* Si dangling bond back-bonded to three O atoms near the interface of SiO2 on Si0.75Ge0.25(110) strained to Si, 4.3 Å into the amorphous SiO2 from interface 2, total charge 0, reaction: Si-H + NH3 → Si-NH2 + H2: HISS (remark: one path at one site in one model; an end point may not be fully relaxed; may include a change elsewhere in the stack; the path dips below its end; not checked against measurements) energy of the reaction end point, taking the isolated charge-neutral passivated site plus NH3(g) as zero 0.12 eV